DFT results

Within SevenNet-0 (machine-learned potential), CsHI2 (space group I4/mcm) (remark: without LO-TO splitting) is found to have an ω_max(Γ) of 711 cm-1.
Within PET-OMat-S (machine-learned potential), Ce2Pd4CuGa3 (space group P-4m2) (remark: without LO-TO splitting) is found to have an ω_max(Γ) of 234 cm-1.
Ag3La3Si2Ge (space group P-62m) was studied in r²SCAN (remark: without LO-TO splitting), where its ω_max(Γ) equals 247 cm-1.
Within MACE-MPA-0 (machine-learned potential), perovskite GaYbO3 (remark: without LO-TO splitting) is found to have an ω_max(Γ) of 624 cm-1.